{"compound": "gaseous RuCl⁺", "system": "quintet, cation of: ruthenium monochloride", "method": "ωB97X-D3(BJ)", "d(Ru–Cl) [Å]": 2.138}
{"compound": "gaseous RuCl3⁺", "system": "triplet, cation of: ruthenium trichloride", "method": "ωB97X-D3(BJ)", "distance between the central Ru atom and a coordinating Cl atom [Å]": 2.088, "∠Cl–Ru–Cl [°]": 120}
{"compound": "gaseous RuCl(NH2)", "system": "name: amidochlororuthenium", "method": "ωB97X-D3(BJ)", "d(Ru–Cl) [Å]": 2.266, "d(Ru–N) [Å]": 1.943, "∠Cl–Ru–N [°]": 180}
{"compound": "product complex for the gas-phase ligand-exchange reaction RuCl2(CO)3 + Si2H6 → RuHCl(CO)3 + SiH3SiH2Cl", "system": "spin multiplicity 1", "method": "ωB97X-D3(BJ)", "Ru-Cl internuclear distance for the bond broken in going from reactants to products [Å]": 2.50, "Ru–Cl Mayer BO (bond cleaved in the reaction)": 0.40, "Si-H internuclear distance for the bond broken in going from reactants to products [Å]": 3.47, "Si–H Mayer BO (bond cleaved in the reaction)": 0.00, "Ru-H bond distance (bond that forms during the reaction) [Å]": 1.60, "bond order (Mayer) of the Ru–H bond formed on going from reactants to products": 0.89}
{"compound": "gaseous RuCl3Br⁻", "system": "quartet, anion of: bromotrichlororuthenium", "method": "ωB97X-D3(BJ)", "distance between the central Ru atom and a coordinating Cl atom [Å]": 2.275, "d(Ru–Br) [Å]": 2.425, "narrowest Br–Ru–Cl angle [°]": 90, "max. bond angle Br-Ru-Cl [°]": 176, "minimum bond angle θ(Cl–Ru–Cl) [°]": 90, "maximum Cl–Ru–Cl valence angle [°]": 177}
{"compound": "gas-phase abstraction reaction of RuCl2(CO)3 with SiH3 to give RuCl(CO)3 and SiH3Cl", "method": "ωB97X-D3(BJ)", "length of the reacting Ru–Cl bond in the first reactant [Å]": 2.31, "MBO(Ru–Cl) for the reacting bond in the first reactant": 0.95, "Hirshfeld stockholder charge of the first reactant's ruthenium atom [e]": 0.39}
{"compound": "gaseous RuCl2Br⁻", "system": "quintet, anion of: bromodichlororuthenium", "method": "ωB97X-D3(BJ)", "distance between the central Ru atom and a coordinating Cl atom [Å]": 2.338, "d(Ru–Br) [Å]": 2.477, "∠Br–Ru–Cl [°]": 120, "∠Cl–Ru–Cl [°]": 121}
{"compound": "formation of Ru(N(CH3)2)Cl3 and SiH3Cl from RuCl4 and SiH3N(CH3)2 by gas-phase ligand exchange", "method": "ωB97X-D3(BJ)", "remark": "a ground state's spin is unsure", "length of the reacting Ru–Cl bond in the first reactant [Å]": 2.16, "MBO(Ru–Cl) for the reacting bond in the first reactant": 1.10, "Hirshfeld stockholder charge of the first reactant's ruthenium atom [e]": 0.51}
{"compound": "gaseous RuCl2(CO)4", "system": "name: tetracarbonyldichlororuthenium", "method": "ωB97X-D3(BJ)", "distance between the central Ru atom and a coordinating Cl atom [Å]": 2.380, "shortest center-to-ligand Ru-C distance [Å]": 1.918, "longest Ru(center)–C(ligand) distance [Å]": 1.980, "minimum bond angle θ(C–Ru–C) [°]": 94, "maximum C–Ru–C valence angle [°]": 167, "narrowest C–Ru–Cl angle [°]": 85}
{"compound": "gaseous RuCl2Br2⁺", "system": "doublet, cation of: dibromodichlororuthenium", "method": "ωB97X-D3(BJ)", "distance between the central Ru atom and a coordinating Cl atom [Å]": 2.113, "distance between the central Ru atom and a coordinating Br atom [Å]": 2.251, "∠Br–Ru–Br [°]": 104, "∠Br–Ru–Cl [°]": 108, "∠Cl–Ru–Cl [°]": 119}
{"compound": "gaseous RuCl(CO)⁻", "system": "triplet, anion of: carbonylchlororuthenium", "method": "ωB97X-D3(BJ)", "d(Ru–Cl) [Å]": 2.410, "d(Ru–C) [Å]": 1.801, "∠C–Ru–Cl [°]": 180}